According to DFT-PBEsol, Ga1 Mn1 Ru1 Ta1 (110) (space group F-43m) (6.4 Å thin film) has a mean nearest-neighbor separation of 2.544 angstrom, an extent of the slab's atomic coordinates along the surface normal of 4.650 angstrom and a minimum interatomic distance of 2.487 angstrom.